| Crystal | Space group | Method | Energy of mixing from NaSrAs and NaBaAs in the F-43m structure [meV/atom] |
|---|---|---|---|
| ordered NaBa0.25Sr0.75As | P-43m, No. 215 | CAM-B3LYP | 5.899 |
| ordered NaBa0.5Sr0.5As | P-4m2, No. 115 | SCAN+rVV10 | 5.075 |